Simulation summary

According to transition-state theory on PBEsol, an isolated Au adatom at the B-type step (triangular microfacet) on Rh(111) (remark: the same calculation in r2SCAN+rVV10 missed its lab check on barriers) has a hop frequency per pathway for crossing the descending step at 25 °C of 56000 s⁻¹, a hop frequency per pathway for crossing the descending step at 100 °C of 1.7e+06 s⁻¹, a hop frequency per pathway for crossing the descending step at 250 °C of 7.9e+07 s⁻¹ and a hop frequency per pathway for crossing the descending step at 400 °C of 6.8e+08 s⁻¹.

According to transition-state theory on r2SCAN+rVV10, a single Hf adatom at an A step (with a square microfacet) of Cu(111) (remark: this method missed its lab check on barriers; the adatom is metastable, as it's lower once it enters or rearranges the surface) has a hop frequency per pathway for crossing the descending step at 25 °C of 5.4e-06 s⁻¹, a hop frequency per pathway for crossing the descending step at 100 °C of 0.018 s⁻¹, a hop frequency per pathway for crossing the descending step at 250 °C of 190 s⁻¹ and a hop frequency per pathway for crossing the descending step at 400 °C of 32000 s⁻¹.

At the transition-state theory on RPBE with r2SCAN+rVV10's prefactor level, a single Mg adatom at an A step (with a square microfacet) of Al(111) (remark: the same calculation in r2SCAN+rVV10 missed its lab check on barriers) shows a hop frequency per pathway for crossing the descending step at 25 °C of 2.8e+09 s⁻¹, a hop frequency per pathway for crossing the descending step at 100 °C of 1.1e+10 s⁻¹ and a hop frequency per pathway for crossing the descending step at 250 °C of 5.1e+10 s⁻¹.

According to transition-state theory on PBEsol with r2SCAN+rVV10's prefactor, In adatom at a close-packed Ag(100) step (remark: the same calculation in r2SCAN+rVV10 missed its lab check on barriers) has a hop frequency per pathway for crossing the descending step at 25 °C of 2300 s⁻¹, a hop frequency per pathway for crossing the descending step at 100 °C of 150000 s⁻¹, a hop frequency per pathway for crossing the descending step at 250 °C of 1.7e+07 s⁻¹ and a hop frequency per pathway for crossing the descending step at 400 °C of 2.3e+08 s⁻¹.

At the transition-state theory on r2SCAN+rVV10 with PBEsol's prefactor level, a single Rh adatom at an A step (with a square microfacet) of Pt(111) (remark: this method missed its lab check on barriers; functionals disagree on its spin; the slab's magnetism may be an artefact) shows a hop frequency per pathway for crossing the descending step at 25 °C of 13000 s⁻¹, a hop frequency per pathway for crossing the descending step at 100 °C of 610000 s⁻¹, a hop frequency per pathway for crossing the descending step at 250 °C of 4.7e+07 s⁻¹ and a hop frequency per pathway for crossing the descending step at 400 °C of 5.3e+08 s⁻¹.

At the transition-state theory on RPBE with r2SCAN+rVV10's prefactor level, a single Au adatom at an A step (with a square microfacet) of Zn(0001) (remark: the same calculation in r2SCAN+rVV10 missed its lab check on barriers; only a scale, as the barrier is under 3 kT) shows a hop frequency per pathway for crossing the descending step at 25 °C of 7.8e+11 s⁻¹, a hop frequency per pathway for crossing the descending step at 100 °C of 8.5e+11 s⁻¹, a hop frequency per pathway for crossing the descending step at 250 °C of 9.3e+11 s⁻¹ and a hop frequency per pathway for crossing the descending step at 400 °C of 9.7e+11 s⁻¹.

At the transition-state theory on r2SCAN+rVV10 with PBEsol's prefactor level, a single Al adatom at a B step (with a triangular microfacet) of Pd(111) (remark: this method missed its lab check on barriers; the adatom is metastable, as it's lower once it enters or rearranges the surface; the slab's magnetism may be an artefact) shows a hop frequency per pathway for crossing the descending step at 25 °C of 140 s⁻¹, a hop frequency per pathway for crossing the descending step at 100 °C of 18000 s⁻¹, a hop frequency per pathway for crossing the descending step at 250 °C of 4.6e+06 s⁻¹ and a hop frequency per pathway for crossing the descending step at 400 °C of 1e+08 s⁻¹.